[r2SCAN on HSE06 geometries] α-Al₂O₃, Na_Al, charge 0, spin 1, about C1 symmetry, nucleus: Al with 6 O at 1.83 to 2.00 Å, 1.86 Å from the atom with the most spin, mean of 2 alike (remark: the isotropic part lacks core polarization): ²⁷Al isotropic hyperfine coupling constant = -8.28 MHz, ²⁷Al anisotropic hyperfine constant b (A∥ = a + 2b) = 0.40 MHz
[r²SCAN] wurtzite GaN (space group P63mc), interstitial H next to interstitial N, net spin 0 μB at charge +2 and 1 μB at charge +1 (remark: a lower electronic state was found; the pair isn't bound at some charges; one charge would lose its carrier to a band; such energies were too low in their lab check): vertical photoluminescence energy for electron capture at charge +2 = 1.98 eV, vertical photoionisation energy for hole release from charge state +2 = 0.39 eV
[PBEsol on r2SCAN geometries] orthorhombic Hf₀.₅Zr₀.₅O₂ sandwiched between W(001) electrodes with 6.0 additional O atoms/nm², interstitial N (in the electrode's outer plane that the polarization points towards; nearest its centre are N at 0.0 Å, W at 1.9 Å and W at 2.0 Å) in a stack (remark: atoms' shifts narrowly missed their lab check; one small model of the interface; the stack has a lower, rebuilt form; atoms move off their sites): defect-induced O 1s core-level binding-energy shift without final-state effects, for an individual atom 3.2 Å from the defect centre = 0.21 eV, defect-induced O 1s core-level binding-energy shift without final-state effects, for an individual atom 3.3 Å from the defect centre = -0.01 eV, initial-state contribution to the defect-induced W 4f binding-energy shift ΔEB, averaged over 2 atoms 3.5 Å from the defect center (algebraically lower of 2 distinct shifts at that distance) = -0.04 eV, change in W 4f binding energy on introducing the defect (initial-state model, 2-atom average for the higher-valued of 2 kinds of site 3.5 Å from the defect centre) = 0.05 eV, change in W 4f binding energy on introducing the defect (initial-state model, 2-atom average at 3.6 Å from the defect centre) = 0.03 eV, defect-induced O 1s core-level binding-energy shift without final-state effects, for an individual atom 3.7 Å from the defect centre = 0.05 eV
[r2SCAN molecular dynamics] amorphous HfO2 with 6.7 OH per nm², then modified (OH replaced by F: 5.0 per nm²), recoil ejection of HfF from the surface, kick along the outward normal to the group HfF as a whole with ligands that it shared with its neighbours, which has 5 Hf-O and 1 F-Hf bonds to the surface and whose Hf lies 4.36 Å below the highest atom, 1.19 nm² cell at 0 K, one trajectory after a recoil of 26.71 eV, the departing fragment being the kicked atoms with any ligands that hung on them, less any that have broken away (remark: may be off, as the trajectory didn't conserve energy well; a learned potential made the glass): retarding force on the leaving fragment at 94.3 fs = -0.40 eV/Å, retarding force on the leaving fragment at 112.3 fs = 7.23 eV/Å, retarding force on the leaving fragment at 136.3 fs = -2.32 eV/Å, retarding force on the leaving fragment at 157.3 fs = 1.74 eV/Å, retarding force on the leaving fragment at 181.3 fs = 6.23 eV/Å, retarding force on the leaving fragment at 211.3 fs = -3.05 eV/Å
[HSE06] diamond cubic Si (space group Fd3̄m), Coᵢ, charge 0, spin 1/2, about D3d symmetry, nucleus: Si with 4 Si at 2.36 to 2.37 Å, 3.52 Å from the atom with the most spin, mean of 2 alike (remark: not HSE06's ground state): site spin magnetisation (Voronoi-cell integration) = 0.002 electrons, PAW-sphere s spin population of the atom = 0.001 electrons
[r²SCAN] palladium silicide (Pd₂Si) (space group P6̄2m), Ruᵢ (remark: not checked against measurements; it pushes an atom of Pd off its site): E_sol(Ru) vs. bulk Ru = 0.90 eV
[PBEsol on HSE06 geometries] zinc-blende GaAs (space group F4̄3m), Pt_Ga, charge +1, spin 1, about Cs symmetry, nucleus: As with 1 Pt at 2.43 Å and 3 Ga at 2.46 to 2.50 Å, 2.43 Å from the atom with the most spin, mean of 2 alike (remark: the ground state is unsure; sensitive to the k-mesh; the isotropic part lacks core polarization; in a test radical the isotropic part was over 25% off the all-electron value): Fermi contact hyperfine constant of ⁷⁵As = 39.2 MHz, ⁷⁵As dipolar hyperfine coupling A_dip (A∥ = A_iso + 2A_dip) = 21.3 MHz
[ωB97M-V//r2SCAN+rVV10] α-cristobalite SiO2(101) with 4.9 F per nm², ligand transfer F* + SiBr(CH3)3 → Br* + SiF(CH3)3, which hands Br to a top Si atom (originally bonded to 3 O and 1 F), 1.63 nm² cell (remark: r2SCAN+rVV10 missed its lab check on barriers): activation energy from the adsorbed state = 1.88 eV, transition-state energy relative to the separated reactants = 1.41 eV, reverse reaction barrier with the products still adsorbed = 1.59 eV, overall energy barrier, desorption included (largest energy rise from any state to any later state) = 1.88 eV
[PBEsol] antipolar orthorhombic (Pbca) Hf0.5Zr0.5O2 with Al on 12.5% of the cation sites and compensating vacancies on 3.12% of the O sites, clamped to the polar phase's (111) plane at 0% biaxial strain, in its own lowest orientation, one quasi-random Hf14Zr14Al4O62 cell (remark: not checked against measurements): shortest lattice parameter of the pseudocubic cell = 4.975 Å, pseudocubic lattice parameter bpc, with apc ≤ bpc ≤ cpc = 5.032 Å, longest pseudocubic lattice constant = 5.204 Å
[PBEsol on rescaled r2SCAN geometries] Pd₂Al₃ intermetallic (space group P3̄m1) (remark: not checked against measurements): area-normalized bulk ballistic conductance G_bal/A along [0001] at 300 K = 0.460 ×10¹⁵ S/m²
[TASK on r2SCAN geometries] Si₃Ge:Cd (P-4m2, [Cd] = 7.5×10²⁰ cm⁻³, 6.25% of Ge sites), ordered alloy, periodic dopants in charge state q = 0, undoped lattice parameters from r2SCAN, w/o SOC (remark: not checked against measurements; its carriers are neither clearly free nor bound): conduction valley energy at k = 0.33·Z (from Γ) relative to the CBM in the undoped host = 0.254 eV, Δ(E_valley − E_CBM) on doping for the conduction valley at fraction 0.33 from Γ toward Z = -0.027 eV
[HSE06//r2SCAN+rVV10] rearranged bare (0001) surface of β-Si₃N₄ after bromine replaces 1.3 nitrogen atoms per square nanometer in a ratio of 3 Br to one N, 1.50 nm² surface cell (remark: a rebuilt layer, which a real surface needn't reach): highest occupied energy level in the top half of the slab with respect to vacuum = -7.33 eV, vacuum-referenced CBM projected on the upper half of the slab = -3.12 eV
[ωB97M-V/SMD//B3LYP-D4] aqueous Si–N cleavage of the Si(NHSiH₃)₂(OH)-NHSiH₃ cluster model of SiN_x with water as the reactant and H₂SO₄ as the promoter, reactants plus 3 explicit H2O, preformed etchant complex conc. 1 M, associative mechanism (remark: this method missed its lab check): reactant-complex free energy at 25 °C, referenced to the free reactants = 10.2 kJ/mol
[HSE06 ΔSCF on r2SCAN geometries] diamond-cubic Ge (space group Fd-3m), Bi on Ge's site next to Ga on Ge's site, at the measured lattice, charge 0, atom: Ge with 1 Ga at 2.40 Å and 3 Ge at 2.44 Å, 2.4 Å from the defect (remark: such values missed their lab check; one k-point can split like atoms by about 0.3 eV): Ge 2p core-level shift (CLS) referenced to the ideal bulk crystal = -0.29 eV
[ωB97X-D3(BJ)] transition state of the gas-phase protolysis SiH2(N(CH3)2)(OCH3) + CH3OH → SiH(N(CH3)2)(OCH3)2 + H2, singlet reaction channel: breaking Si–H bond length = 1.79 Å, Mayer bond order of the breaking Si–H bond = 0.48, breaking H–O bond length = 1.14 Å, Mayer bond order of the breaking H–O bond = 0.51, length of the forming Si–O bond = 1.85 Å, MBO(Si···O) for the bond being formed = 0.64
[r2SCAN ΔSCF] wurtzite AlN, Ge_Al-Si_Al associate, charge 0, atom: Ge with 3 N at 2.00 to 2.02 Å, part of the defect (remark: such values missed their lab check): Ge 2p binding energy minus that of germanium substituting for aluminum in charge state +1 = -2.23 eV, Ge 2p BE shift due to initial-state effects, relative to the Ge-on-Al defect at q = +1 = -2.03 eV, final-state contribution to the Ge 2p core-level shift relative to Ge on the Al site in charge state +1 = -0.20 eV
[r²SCAN] a-InGaZnO (In:Ga:Zn = 2:3:1), O atom (bonded to 1 In and 2 Ga; to 2 In and 2 Ga without the defect; 3.48 Å from the defect) at interstitial H (charge -1; as a hydroxyl; nearest metals Zn at 2.3 Å, Zn at 2.4 Å, Ga at 2.5 Å, Ga at 2.6 Å and Zn at 2.7 Å) (remark: not checked against measurements; a learned potential made the glass; metals trap two of the electrons, and in HSE06 such forms are almost never as stable as charge +1; without the cell's charged background, about 0.2 eV higher per unit of positive charge; with the core hole its sign may differ): ΔEB(O 1s, initial state) with respect to the pristine-film O average = -0.32 eV, initial-state ΔBE(O 1s) vs. the same atom without the defect = -0.56 eV
[LAK on r2SCAN geometries] non-crystalline InGaZnO₄, In atom (neighbours O at 2.13, 2.18, 2.20 and 2.33 Å; nearest metal Zn at 3.07 Å; 2.33 Å from the defect) with the most spin in its sphere at an O vacancy with one H 2.5 Å away (charge 0; as H on metal; the missing O was bonded to 2 In and 2 Zn; the metals nearest to the vacant site are In at 2.3 Å, Zn at 2.4 Å, Zn at 2.4 Å, In at 2.8 Å and Zn at 2.9 Å) (remark: a learned potential made the glass; it may ionize in a larger cell; this form is never the stable one in HSE06): integrated s spin density within the atom's PAW sphere = 0.177 electrons, p component of the local spin magnetization in the PAW sphere = 0.031 electrons, d-orbital spin population in the atom's PAW sphere = 0.004 electrons
[B2GP-PLYP-D3(BJ)//ωB97X-D3(BJ)] gas-phase dissociative ionization e⁻ + SbH(tBu)2 → Sb(tBu)2 + H⁺ + 2 e⁻ (remark: not checked against measurements): thermodynamic threshold energy at 0 K = 16.33 eV
[r²SCAN] Ru (space group Fm-3m), in compression along [111], other stresses relaxed (remark: past the first instability in r2SCAN): relative volume change at 16% compressive strain = -2.7 %
[G0W0@ωB97X-D3(BJ)//ωB97X-D3(BJ)] gaseous Mo(EtCp)2H2, name: bis(ethylcyclopentadienyl)dihydridomolybdenum (remark: not checked against measurements): negative of the energy of occupied level 13 relative to vacuum, counted from the highest, degenerate levels grouped = 13.7 eV, negative of the energy of occupied level 14 relative to vacuum, counted from the highest, degenerate levels grouped = 14.4 eV, negative of the energy of occupied level 15 relative to vacuum, counted from the highest, degenerate levels grouped = 15.3 eV, negative of the energy of occupied level 16 relative to vacuum, counted from the highest, degenerate levels grouped = 16.6 eV, negative of the energy of occupied level 17 relative to vacuum, counted from the highest, degenerate levels grouped = 17.6 eV, negative of the energy of occupied level 18 relative to vacuum, counted from the highest, degenerate levels grouped = 18.0 eV
[r²SCAN] hafnium- and carbon-doped cubic rocksalt Al₀.₆₇Sc₀.₃₃N (8.33% of cation sites and 8.33% of anion sites, respectively), unstressed, disorder represented by a single Al₂₈Sc₁₆Hf₄C₄N₄₄ quasirandom cell (remark: the same calculation in r2SCAN+rVV10 missed its lab check): ΔE relative to wurtzite = 124.8 meV per formula unit
[a mean-field microkinetic model on r2SCAN+rVV10//rev-vdW-DF2 (worse than guessing on published processes)] thermal ALD of NiSi on Ni/Si-terminated NiSi(010) (axes b < a < c) from Ni(acac)2, then SiH3Cl, doses: 10 Pa for 2 s then 100 Pa for 10 s, with 5 s purges, acac: acetylacetonate (remark: this model missed its lab check; the precursor already loosens a ligand as it lands; the model has no sink for the precursor's carbon, so any that stays limits growth; saturation is unsure, as dense layers rebuild the surface; no growth of NiSi, with solid SiO2 favoured; that may be false, as this functional puts deposition too far uphill): net Ni atom uptake per ALD cycle at 100 °C = 0.00 atoms/nm², net Si atom uptake per ALD cycle at 100 °C = 0.00 atoms/nm², net Ni atom uptake per ALD cycle at 200 °C = 0.00 atoms/nm², net Si atom uptake per ALD cycle at 200 °C = 0.00 atoms/nm²
[r2SCAN+rVV10] glassy HfAl₂O₅, reaction Hf-O + NH3 → Hf-NH2 + H-O of one molecule with one Hf-O bond, lowest value found among bonds of this type (remark: this method missed its lab check on reaction energies; a learned potential made the glass; the search is unsure in glasses with a metal): ΔEr with respect to the isolated gas molecule and the empty glass host (exothermic if < 0) = -0.54 eV